Compound & Functional & Remark & ΔE$_{elec}$ of reaction [eV] & ΔG at 200 °C with each gas at 1 bar [eV] & ΔG at 300 °C with each gas at 1 bar [eV] & ΔG at 400 °C with each gas at 1 bar [eV] \\
\hline
the reaction MoCp(CO)2(NO)(g) + 2 O3(g) → Mo(s) + 3 CO2(g) + HCN(g) + 3 CO(g) + 2 H2(g) & RPBE//rev-vdW-DF2 & this method missed its lab check, putting depositions too far uphill & -12.20 & -16.68 & -17.51 & -18.34 \\